formula; space group; functional; result
Mn3O6Zn; R3; r2SCAN+U; net magnetization 0.0 Bohr magnetons per atom
Ti10Mo3Al7; R-3m; DFT (PBE); "modulus of rigidity 42.9 GPa; Young's modulus of elasticity 116 GPa"
FeNi6V; P4/mmm; r2SCAN+rVV10; atomic volume 11 Å³/atom
LiSr2Mg2N3; P3m1; DFT (r2SCAN); net magnetization 0.0 Bohr magnetons per atom
LaRhC2; Amm2; DFT (r2SCAN); net magnetization 0.0 Bohr magnetons per atom
CsH2O7ScSi2; P2_1; r2SCAN+rVV10; net magnetization 0.0 Bohr magnetons per atom
PtBi2; P31m; DFT (r2SCAN); ΔEf -0.2 eV per atom
Fe2O6Os; P-31m; r2SCAN+U; net magnetization 0.9 Bohr magnetons per atom